Simulation summary

r2SCAN meta-GGA run on ScMg14In [P4/mmm, no. 123] finished: d_NN(Sc–Mg) = 3.15 angstrom, shortest Mg–Mg bond length = 3.16 angstrom, d_NN(Mg–In) = 3.18 angstrom
r2SCAN meta-GGA run on ScGaO3 [P63/mmc, no. 194] finished: absolute value of eQV_zz/h at the gallium nucleus = 16.5 MHz, highest-frequency Ga NQR line = 8.23 MHz